Computed values

r2SCAN+rVV10 gives the etch step *Ti + *OH + HBr(g) → *Ti-Br + H2O(g) (HBr turning OH into H2O; once the site has reacted with 1 HBr) on bare anatase TiO2(101) (1.16 nm² cell) a Ti-Br distance at the transition state (a bond that the reaction forms) of 2.81 Å, a O-H distance at the transition state (a bond that the reaction forms) of 1.43 Å, a scissile Br–H bond length in the transition structure of 1.56 Å, a O-Ti distance at the transition state (a bond that the reaction breaks, shorter of two) of 2.08 Å, a O-Ti distance at the transition state (a bond that the reaction breaks, longer of two) of 2.16 Å and a lower limit on the imaginary-mode frequency νi at the saddle point of 472 cm-1.

r2SCAN+rVV10 predicts that the etch step *TiBr + *Br → TiBr2(g) (the Ti is an adatom, and takes Br from the terrace) on Ti(0001) with 3.4 Br per nm² on its terrace (1.19 nm² cell) (remark: r2SCAN+rVV10's magnetism here may be an artefact) has a r(Ti-Br) at the TS, bond formed of 2.98 Å, a Ti-Br distance at the transition state, a bond that the reaction breaks, shorter of two of 2.89 Å, a Ti-Br distance at the transition state, a bond that the reaction breaks, longer of two of 4.20 Å and a lower bound on the imaginary frequency of the first-order saddle point of 33 cm-1.